First-principles data

- F at the coincidence interface of Cu(001) with TiN(001), one solute atom per 0.83 nm², matched at 13:9 surface cells, rotated by 33.7°, TiN strained by 1.5% and 1.5%: RPBE (remark: not checked against measurements; an idealized interface, with no sites tried inside the TiN) segregation energy from a substitutional site in bulk Cu (negative if bound) (most stable site) -1.97 eV
- Bi at the Σ11 (332)[1-10] symmetric tilt grain boundary of fcc Cu, solute on the Cu site 3.6 Å away from the interface plane, boundary area of 1.20 nm² per solute atom: r2SCAN meta-GGA (remark: this method missed its lab check) segregation energy from a substitutional site in bulk Cu (negative if bound) -0.61 eV
- Zr at the Cu/rock-salt TaN coincidence interface (Cu(111) ∥ TaN(111), Ta-terminated), solute on the most open Cu site, one per 0.72 nm², 13:9 cell match, 13.9° rotation, TaN strain -2.3% and -2.3%: r2SCAN meta-GGA (remark: not checked against measurements; an idealized interface, with no sites tried inside the TaN; the partner has distorted) segregation energy from a substitutional site in bulk Cu (negative if bound) -0.29 eV
- Ag at the coincidence interface of Cu(111) with O-terminated α-Al2O3(0001), substituting for Cu 2.7 Å from the interface plane, one solute atom per 0.72 nm², matched at 13:4 surface cells, rotated by 13.9°, Al2O3 strained by -4.2% and -4.2%: r2SCAN meta-GGA (remark: not checked against measurements; an idealized interface, with no sites tried inside the Al2O3; the host has moments that may be an artifact) segregation energy from a substitutional site in bulk Cu (negative if bound) -0.10 eV
- F at the CSL interface of Cu(111) with two graphene layers, area per solute 0.66 nm², commensurate at 12:13 surface cells, twist angle of 16.1°, in-plane strains of -1.5% and -1.5% in the graphene: r2SCAN+rVV10 (remark: not checked against measurements; an idealized interface, with no sites tried inside the graphene) segregation energy from a substitutional site in bulk Cu (negative if bound) (most stable site) -2.08 eV
- Ar at the coincidence interface of Cu(111) with bcc Ta(110), one solute atom per 0.78 nm², matched at 14:10 surface cells, rotated by 10.2°, Ta strained by 3.1% and -2.7%: RPBE (remark: not checked against measurements; an idealized interface, with no sites tried inside the Ta) segregation energy from a substitutional site in bulk Cu (negative if bound) (most stable site) -0.71 eV
- Ir at the Cu(111)/Ru(0001) coincidence interface, replacing one Cu atom 3.2 Å from the interface, one solute per 0.72 nm², 13:12 commensurate surface cells, twist angle 16.1°, in-plane strains of -2.7% and -2.7% in Ru: r2SCAN meta-GGA (remark: not checked against measurements; an idealized interface, with no sites tried inside the Ru) segregation energy from a substitutional site in bulk Cu (negative if bound) 0.07 eV
- tungsten at the coincidence interface joining the (111) face of copper to the tantalum-terminated (0001) face of trigonal Ta2N, 1 solute per 0.72 nm², 13:9 surface unit cell match, twist angle 13.9°, Ta2N strain -1.2% and -1.2%: RPBE (remark: not checked against measurements; an idealized interface, with no sites tried inside the Ta2N) segregation energy from a substitutional site in bulk Cu (negative if bound) (most stable site) -1.12 eV
- phosphorus at the coherent interface between copper (111) and bilayer hexagonal BN, substitutional at the Cu site under greatest compression, 0.66 nm² per solute, 1:1 supercell matching, rotation 0°, in-plane strain in BN of 0.7% and 0.7%: r2SCAN+rVV10 (remark: not checked against measurements; an idealized interface, with no sites tried inside the BN) segregation energy from a substitutional site in bulk Cu (negative if bound) 0.08 eV
- Ni at the Cu(111)/α-quartz SiO2(0001) coincidence interface with O-terminated SiO2, solute on the most open Cu site, one per 0.66 nm², 4:1 cell match, 0° rotation, SiO2 strain 2.8% and 2.8%: r2SCAN meta-GGA (remark: not checked against measurements; an idealized interface, with no sites tried inside the SiO2) segregation energy from a substitutional site in bulk Cu (negative if bound) 0.09 eV
- Ru at the coincidence interface of Cu(111) with two sheets of 2H-MoS2, substituting for Cu 3.1 Å from the interface plane, one solute atom per 1.04 nm², matched at 19:12 surface cells, rotated by 6.6°, MoS2 strained by -0.2% and -0.2%: r2SCAN+rVV10 (remark: not checked against measurements; an idealized interface, with no sites tried inside the MoS2) segregation energy from a substitutional site in bulk Cu (negative if bound) 0.07 eV
- Cl at the Cu(111)/W(110) coincidence interface, 1.11 nm² of interface per solute atom, supercell with 10:8 surface cells, rotation angle 5.3°, in-plane strains in W of -0.3% and -2.3%: r2SCAN meta-GGA (remark: not checked against measurements; an idealized interface, with no sites tried inside the W) segregation energy from a substitutional site in bulk Cu (negative if bound) (most stable site) -0.20 eV
- Ga at the Cu(111)/β-Si3N4(0001) coincidence interface, 1 solute per 0.50 nm², 9:1 surface unit cell match, twist angle 0°, Si3N4 strain -0.3% and -0.3%: DFT (PBEsol) (remark: not checked against measurements; an idealized interface, with no sites tried inside the Si3N4) segregation energy from a substitutional site in bulk Cu (negative if bound) (most stable site) -0.16 eV